We ran RPBE//r2SCAN+rVV10 on the removal of one surface atom as CBr4(g) on diamond(100)-(2×1), with one H on each dimer atom, after replacing 11.9 H per nm² by Br (1.01 nm² surface cell) (remark: not checked against measurements; a rebuilt layer, which a real surface needn't reach; an upper bound) and found that its lowest removal energy found among the sites, with any ligands supplied by the surface is 2.25 eV.

We ran rev-vdW-DF2//r2SCAN+rVV10 on the removal of one surface atom as SiO(g) on 4H-SiC(000-1) with one H on each top C atom, after adsorbing 2.0 O per nm² (0.98 nm² surface cell) (remark: not checked against measurements; a rebuilt layer, which a real surface needn't reach; an upper bound; on the hexagonally stacked one of this polytype's two terraces) and found that its lowest removal energy found among the sites, with any ligands supplied by the surface is 4.27 eV.

When the removal of one surface atom as Ga(g) on initially bare GaAs(110), after adsorbing 4.4 O per nm² (1.35 nm² cell) is calculated with r2SCAN+rVV10 (remark: not checked against measurements; a rebuilt layer, which a real surface needn't reach; an upper bound), the lowest removal energy found among the sites, with any ligands supplied by the surface is 5.51 eV.